Calculated properties

| compound | case | theory | remark | share of sites whose stable charge is +2 [%] |
|---|---|---|---|---|
| V_O in amorphous In-Zn-O (In:Zn = 1:5 at. ratio) | 24 sampled electron trap sites, EF at the CBM | r²SCAN | a learned potential made the glass; not checked against measurements | 100 |